First-principles data

α-cristobalite SiO$_2$(101) slab with a surface F density of 4.9 atoms/nm², surface O atom (bonded to Si, and to O of the adsorbate; 2.5 Å below the adsorbate-free surface's top heavy atom) beside adsorbed atomic O, coverage 0.61 × 10¹⁴ cm⁻² by HSE06 ΔSCF on r2SCAN+rVV10 geometries (remark: its lab check passed, but had no case like this; a bond of the surface opens; less sure, as electrons probably drifted into a level that the hole pulls down) → BE(O 1s) relative to E$_{vac}$ of the surface prior to adsorption (single-line experimental calibration) 540.41 eV, O 1s binding energy shift relative to the substrate peak 1.44 eV